DFT results

- zinc-blende ZnS (F-43m), Rh on Zn's site: r²SCAN Bader charge of the Rh atom in charge state +2 0.65 e, Bader charge of the Rh atom in charge state +1 0.63 e, Bader charge of the Rh atom in charge state 0 0.60 e, Bader charge of the Rh atom in charge state -1 0.35 e
- corundum-type gallia, Rh_Ga: r²SCAN Bader charge of the Rh atom in charge state +3 1.96 e, Bader charge of the Rh atom in charge state +2 1.84 e, Bader charge of the Rh atom in charge state +1 1.66 e, Bader charge of the Rh atom in charge state 0 1.37 e